First-principles data

We ran HSE06 on an O-vacancy complex with 2 N in place of 2 neighboring O, near the interface between amorphous Al2O3 and the amorphous SiO2 beneath it (within non-crystalline Al2O3, 0.6 Å from interface no. 1) (remark: one site in one model; a metastable level; a nearby site is lower; a lower state of another sort isn't counted; includes a wider rearrangement of the stack; this method missed its lab check) and found that its (+2/+1) charge transition level above the VBM of amorphous Al2O3 is 2.87 eV.